* InGa<sub>3</sub>N<sub>2</sub>As<sub>2</sub>(11-20) (R3m, no. 160), film thickness 7.2 Å: HSE calculated E<sub>g</sub> (direct) 1.079 eV
* NaLi<sub>2</sub>CrO<sub>4</sub> (sodium lithium chromium oxide) (I-42m, no. 121), neutral Cr-site vacancy (V<sub>Cr</sub>), 32-atom cell, μ<sub>i</sub> = μ<sub>i</sub>(pure element): HSE (remark: doubtful: it includes the strain energy of another functional's geometry) formation energy 12.48 eV
* NiAl<sub>2</sub> intermetallic, (100) thin film, thickness ≈ 8 Å, indexed as {100} in the underlying tetragonal cell, Si substituted for the outermost Al: HLE17 (remark: doubtful) DOS within ~0.2 eV of E<sub>F</sub> 0.309 states/eV per atom
* Ti12AgIn3 (P4/mmm), neutral Ti vacancy (site 1 of 5), 32-atom cell, from the pure elements: PET-OMAD-S (machine-learned potential) formation energy 1.50 eV